First-principles data

PtTeSe₄ (space group C2/m), hydrogen interstitial defect / HSE / charge-state transition level (1+/1-) referenced to the VBM: 0.17 eV / charge-state transition level (1+/1-) under the CBM: 0.25 eV